{"formula": "Fr₂Se₃", "sg": "Cmc2₁", "xc": "r2SCAN", "lattice constant a [Å]": 8.134, "lattice constant b [Å]": 11.91, "lattice constant c [Å]": 8.500, "density [g/cm³]": 5.508, "mean distance to the nearest neighbour [Å]": 2.899, "mean distance from Se to its nearest neighbour [Å]": 2.380}
{"formula": "F₄Se", "sg": "P2₁", "case": "at 2 GPa", "xc": "rMS-RPBEl", "calculated smallest direct gap [eV]": 4.598}
{"formula": "Sc2GeTe", "sg": "P63/mmc", "case": "+2.4% uniaxial strain along [11-20]", "xc": "MACE-MPA-0 (machine-learned potential)", "volume [Å³ per atom]": 24}
{"formula": "Cl₄Pb₅Si₂Sr", "sg": "C2/m", "xc": "r2SCAN+SOC", "remark": "doubtful: it includes the strain energy of another functional's geometry", "energy of mixing from Sr3SiCl2 and Pb3SiCl2 in the Immm structure [meV/atom]": -88.59}